Computed values

| Formula | System | Functional | Remark | Result |
|---|---|---|---|---|
| H-decorated V_N near the interface between Al2O3 and GaN(0001) | Al2O3/GaN interface 2, nitrogen-polar (000-1) orientation of the GaN, 0.9 Å into the GaN | TASK | one site in one model; the passivant doesn't stay bonded at the defect; an unsure charge correction; the same calculation in HSE06 missed its lab check | transition level above valence band of GaN (+4/+2) 0.27 eV; transition level above valence band of GaN (+2/0) 2.21 eV |
| wurtzite AlN | H–C defect pair (H_i–C_N), charge +4, C1 symmetry, atom: the defect's H, with 1 C as neighbours | DFT (r2SCAN) | the structure may be metastable in r2SCAN | single-atom (Einstein) wavenumber (stiffest axis, with all other atoms held) 3069 cm-1; single-atom (Einstein) wavenumber (middle axis, with all other atoms held) 1286 cm-1; single-atom (Einstein) wavenumber (softest axis, with all other atoms held) 1073 cm-1 |
| cassiterite (O2Sn) | vanadium-for-Sn substitution, charge 0, spin 1/2, about D2h symmetry, nucleus: O with 1 V at 1.97 Å and 2 Sn at 2.08 Å, 1.97 Å from the atom with the most spin, mean of 4 alike | r2SCAN on HSE06 geometries | - | quadrupole coupling eQVzz/h of ¹⁷O 4.46 MHz; net spin on the atom (in its Voronoi cell) -0.002 electrons |
| (La, V) co-doped monoclinic ZrO2 (P21/c) with 3.12% La and 3.12% V on the cation sites | stress-free, Zr30LaVO64 SQS supercell, one configuration | DFT (r2SCAN) | not checked against measurements | energy relative to the polar Pca21 phase -34.1 meV per formula unit |
| MFM capacitor at 0 V (ferroelectric: Pca21 Hf0.5Zr0.5O2 (111), both electrodes: Pt (111)) | 8-cation-layer film, cation-ordered, fcc Pt electrodes strained to the film's lattice, monodomain, sharp interfaces, polarization referenced to the cubic fluorite phase | r2SCAN+rVV10 | not checked against measurements | mean out-of-plane polar cation-anion offset in the bulk 0.17 Å |
| amorphous La2O3 | reaction La-O + HCl → La-Cl + H-O of one molecule with one La-O bond, at one 2.33 Å bond picked for a low transition state, with the attacked La bonded to 5 O, and the leaving O to 3 La at angles of 104° and 141° to the bond | r2SCAN+rVV10 | this method missed its lab check on reaction energies; a learned potential made the glass; other bonds change too; the search is unsure in glasses with a metal; the molecule falls apart with no barrier; the attacked bond doesn't fully break | reaction energy (from the free gas and the empty glass, negative if favourable) -2.91 eV |
| La,Y-codoped m-HfO2 (P21/c), 3.12% La and 3.12% Y per cation site, compensating V_O on 1.56% of O sites | stress-free, Hf30LaYO63 SQS supercell, one configuration | r2SCAN+rVV10 | - | effective coordination number of O 3.4; mean bond length of O 2.131 Å |
| clean monoclinic ZrO2(-111) | ordered monolayer of the sulfonic acid C6H6O3S (R-SO3H → RSO3* + H*, R = phenyl, H* on a surface anion), packing density 4.51 molecules/nm², 2 per supercell | r2SCAN+rVV10 on rev-vdW-DF2 geometries | this kind of calculation missed its lab check; such changes were mostly too negative | change in work function on coating (the step in the vacuum level, with no band bending) -1.32 eV |